K2LiP (space group Cmcm) by r2SCAN -> Debye temperature from elastic wave velocities 271.4 K